Calculated properties

## oxygen vacancy near the a-HfO₂/a-In₂O₃ interface, 1.0 Å into the amorphous HfO2 from interface 1, total charge 0, reaction: the O vacancy + H2 → 2 H on its cations
DFT (r2SCAN) results
remark: one path at one site in one model; an end point may not be fully relaxed; may include a change elsewhere in the stack; more than one step, with one saddle converged; not checked against measurements
energy of the transition state relative to the neutral site alone and H2 in the gas: 1.23 eV

## non-crystalline Ga-Zn oxide of metal composition Ga:Zn = 1:5, Zn atom (bonded to 4 O at 1.95 to 2.04 Å), sample 1, generated by quenching, no defect introduced
r2SCAN with semicore states results
remark: such values missed their lab check; a learned potential made the glass
quadrupole coupling C_Q of ⁶⁷Zn: 15.2 MHz